Simulation summary

Y6TeSe3S2 [C2/m] by r²SCAN → R(450 nm) 24 %, R(550 nm) 53 %, R(633 nm) 65 %, R(650 nm) 66 %
monoclinic Rb3Au3Cl8 [C2/c] by r²SCAN+rVV10 → bulk-to-shear modulus ratio 2.98, longitudinal sound velocity v_L 2.43 km/s, shear wave velocity 1.17 km/s, average sound speed v_avg 1.32 km/s, Debye temperature 130 K, glass limit of κ_lat 0.29 W/m·K
hexagonal Mn4SiO7 [P63] by r²SCAN+U → effective mass of electrons 18.00 m₀
K3MnRe2O9 [P-3m1] by HSE → calculated VBM–CBM gap 0.0 eV
monoclinic Mn3O5F [C2/m] by r²SCAN+U → ω_p 1.60 eV, root-mean-square Fermi velocity 2.55 ×10⁵ m/s, interconnect figure of merit ρλ 52.7 ×10⁻¹⁶ Ω m², minimum plasma frequency 1.10 eV, ω_p,max 2.07 eV, ρλ product along the best axis 32.2 ×10⁻¹⁶ Ω m²
monoclinic FeAgSb6 [C2/m] by r²SCAN+rVV10 → iron site moment 0.81 μ_B
YRuRh2C [P4/mmm] by r²SCAN → nearest-neighbour bond length d(Ru–C) 2.06 Å, nearest-neighbour bond length d(Rh–C) 2.08 Å, nearest-neighbour bond length d(Y–Rh) 2.93 Å
monoclinic CaCuSbSe3 [P21/m] by r²SCAN → mean Bader basin volume V_Bader of Ca 14.4 Å^3, mean Bader basin volume V_Bader of Cu 13.7 Å^3, mean Bader basin volume V_Bader of Sb 21.4 Å^3, mean Bader basin volume V_Bader of Se 32.1 Å^3